a-InGaZnO<sub>4</sub>, O vacancy (charge +1; the missing O was bonded to 1 Ga and 2 Zn; nearest metals Ga at 1.7 Å, Zn at 2.1 Å, Zn at 2.4 Å, Ga at 3.2 Å and Ga at 3.4 Å) by r²SCAN (remark: not checked against measurements; a learned potential made the glass; it may ionize in a larger cell; this form is never the stable one in HSE06) -> root-mean-square width of the entire electron spin resonance spectrum arising from indium, gallium and hydrogen hyperfine interactions 87.7 mT, RMS field spread σ<sub>B</sub> of the whole In, Ga and H EPR hyperfine pattern about its center of gravity (largest single-nucleus contribution excluded) 33.0 mT, spin delocalization (participation ratio, fraction of the ~170-atom cell) 0.038